First-principles data

According to a collision-limit estimate on PBE0-D3(BJ), the gas-phase reaction ZrCl3(dmp) → ZrCl3 + dmp (dmp: 3-dimethylaminopropyl) (remark: not checked against measurements) has a common logarithm of an upper bound on the high-pressure-limit rate constant in s⁻¹ at 200 °C of -18.1, a common logarithm of an upper bound on the high-pressure-limit rate constant in s⁻¹ at 300 °C of -11.4 and a common logarithm of an upper bound on the high-pressure-limit rate constant in s⁻¹ at 400 °C of -6.6.
According to harmonic transition-state theory on rev-vdW-DF2, the reaction C2H2* → 2 CH* on Ir(111) precovered with 7.8 CH per nm² (cell cross-section 1.03 nm^2) (remark: this method missed its lab check on clean surfaces' barriers; the barrier may be too high, as the path starts above the reactants' lowest state) has a log10 of the forward rate constant in s⁻¹ at 200 °C of 0.7, a log10 of the forward rate constant in s⁻¹ at 300 °C of 2.9, a log10 of the forward rate constant in s⁻¹ at 400 °C of 4.4 and a common logarithm of the rate constant of the back reaction in s⁻¹ per site, at 300 °C and unit coverages of 1.5.
According to rev-vdW-DF2//r²SCAN+rVV10, the etch step *NiCl + *Cl → NiCl2(g) (the Ni is an adatom, and takes Cl from the terrace) on NiAl(110) with a terrace Cl coverage of 1.1 nm⁻² (0.92 nm^2 surface supercell) (remark: not checked against measurements; the open-shell product is less sure) has a ΔE$_{rxn}$ (to separated products) of 2.89 eV and a desorption energy of the gas-phase product from its most stable adsorbed configuration found of 3.03 eV.
According to DFT-r2SCAN, an O atom (bonded to 2 Ga and 1 Zn; 2.57 Å from the defect) at interstitial H (charge -1; as H on metal; nearest metals Zn at 1.7 Å, Ga at 1.8 Å, Zn at 2.2 Å, Ga at 2.9 Å and Ga at 3.1 Å) in amorphous InGaZnO4 of low density (5.53 g/cm³) (remark: such values missed their lab check; a learned potential made the glass; usually not the lowest form at this charge) has an electric quadrupole coupling constant C_Q of the O-17 nucleus of 4.34 MHz and an EFG tensor asymmetry of 0.46.